First-principles data

| Formula | Symmetry | System | Theory | Result |
|---|---|---|---|---|
| (112)-oriented SrAu₂Ga₂ surface | P4/nmm, #129 | terminated by AuGa over Sr₂Au₂Ga₂ | DFT (r2SCAN) | surface relaxation Δz of the outer Au atoms (relative to the slab center, outward positive) -0.46 Å; surface relaxation Δz of the outer Ga atoms (relative to the slab center, outward positive) -0.01 Å |
| (110)-oriented Ag₃TaTe₄ surface | P4̄3m, #215 | terminated by half a plane of Ag₂Te₂ over AgTaTe₂ | r²SCAN+rVV10 | surface relaxation Δz of the outer Te atoms (relative to the slab center, outward positive) 0.01 Å; surface relaxation Δz of the outer Ag atoms (relative to the slab center, outward positive) -0.47 Å |